2H-CuScO2 (P63/mmc) / r²SCAN / average QTAIM atomic volume of Cu 16.3 Å³ / average QTAIM atomic volume of Sc 8.4 Å³ / average QTAIM atomic volume of O 13.1 Å³
AgBiPd4 (C2/m) / r²SCAN / shortest Pd–Pd bond length 2.81 Å / Pd–Ag nearest-neighbor distance 2.83 Å / Pd–Bi nearest-neighbor distance 2.87 Å
AlGa2Sr2 (C2/m) / r²SCAN / unscreened intraband plasma energy 2.67 eV / minimum unscreened plasma energy over polarizations 1.70 eV / lowest volume plasmon energy Ep 11.26 eV / localised surface plasmon Q factor (−ε1/ε2) for 633 nm light 0.13 / fraction of incident sunlight absorbed by an opaque specimen 49 % / T_vis of a 10 nm film 36 %
AlNi9Ti2 (P4/mmm) / r²SCAN / C_abs/V of a small sphere in water (400–700 nm) 9.4 μm²/μm³ / C_abs/V of a small sphere in water (700–1350 nm) 2.0 μm²/μm³
CoGe2La4 (P21/m) / r²SCAN / resistivity–mean free path product along the worst axis 75.5 ×10⁻¹⁶ Ω m²
B12LaSr (P4/mmm) / r²SCAN / color coordinate L* 57 / colour parameter a* -9 / b* -7 / CIELAB chroma 11
olivine-type Mg2Se4Sn / r²SCAN+rVV10 / C44 20.7 GPa / C55 20.1 GPa / C66 21.9 GPa
Be3Fe4O12SeSi3 (P2) / HSE / maximum absolute site-projected moment within Fe spheres 3.37 Bohr magnetons